1. zincblende cadmium sulfide, +0.75% biaxial strain in the (110) plane: Stillinger-Weber (force field) strain energy 1.160 meV atom⁻¹, mean biaxial stress (tension positive) 0.989 GPa